[HSE06 ΔSCF on r2SCAN+rVV10 geometries] hydroxylated monoclinic HfO2(-111) surface (2.3 terminal OH/nm², 2.3 bridging OH/nm²), O atom (in C4H11O3Si; bonded to H and Si) of the adsorbed product of the step O-Si(OEt)3* + H2O → O-Si(OH)(OEt)2* + EtOH (earlier: Si(OEt)4 binds at O-H and loses OEt as EtOH), surface coverage 0.76 nm⁻² (remark: its lab check passed, but had no case like this; the product may have lower forms): O 1s BE (vs. E_vac of the adsorbate-free surface, one-point calibration to experiment) = 536.92 eV, O 1s binding energy shift relative to the substrate peak = 1.72 eV
[PBEsol ΔSCF on r2SCAN+rVV10 geometries] hydroxylated wurtzite ZnO(10-10), with 3.0 terminal OH, 3.0 bridging OH and 3.0 H2O per nm², surface O atom (bonded to H and Zn, and to Hf of the adsorbate; donating an H bond to O; 0.1 Å below the adsorbate-free surface's top heavy atom) beside the adsorbed product of the step O-H* + Hf(NMe2)4 → O-Hf(NMe2)3* + HNMe2, coverage 0.75 per nm² (remark: its lab check passed, but had no case like this; the product may have lower forms): O 1s BE (vs. E_vac of the adsorbate-free surface, one-point calibration to experiment) = 535.53 eV, O 1s binding energy shift relative to the substrate peak = 0.48 eV
[HSE06 ΔSCF on r2SCAN+rVV10 geometries] α-cristobalite SiO2(101) with 4.9 NH2 per nm², surface O atom (bonded to 2 Si, and to Hf of the adsorbate; 1.4 Å below the adsorbate-free surface's top heavy atom) beside intact adsorbed HfCl4, coverage 0.61 per nm² (remark: its lab check passed, but had no case like this; one of several forms of this termination; the surface is metastable, as it has a lower form): O 1s BE (vs. E_vac of the adsorbate-free surface, one-point calibration to experiment) = 537.07 eV, O 1s binding energy shift relative to the substrate peak = 0.77 eV
[PBEsol ΔSCF on r2SCAN+rVV10 geometries] hydroxylated m-ZrO2(-111) at a bridging OH coverage of 4.5 nm⁻², surface O atom (bonded to Zr, and to Zr of the adsorbate; accepting an H bond from O; 0.5 Å above the adsorbate-free surface's top heavy atom) beside the adsorbed product of the step O-H* + O-Zr(C5H5)(NMe2)2* → (O)2Zr(C5H5)(NMe2)* + HNMe2 (earlier: ZrCp(NMe2)3 binds at O-H and loses NMe2 as HNMe2), surface coverage 0.75 nm⁻² (remark: its lab check passed, but had no case like this; the product may have lower forms): O 1s BE (vs. E_vac of the adsorbate-free surface, one-point calibration to experiment) = 533.92 eV, O 1s binding energy shift relative to the substrate peak = -0.91 eV
[r2SCAN ΔSCF on r2SCAN+rVV10 geometries] amorphous Al2O3 with 7.2 OH per nm², surface O atom (bonded to 2 Al; 4.8 Å below the adsorbate-free surface's top heavy atom) beside the adsorbed product of the step O-H* + InMe3 → O-InMe2* + CH4, coverage 0.90 per nm² (remark: its lab check passed, but had no case like this; one small patch, and a learned potential made the glass; the surface is metastable, as it has a lower form; the product may have lower forms): O 1s BE (vs. E_vac of the adsorbate-free surface, one-point calibration to experiment) = 534.70 eV, O 1s binding energy shift relative to the substrate peak = -1.33 eV, initial-state term of ΔEB(O 1s) relative to the substrate line = -1.24 eV, O 1s final-state shift vs. the substrate line = -0.09 eV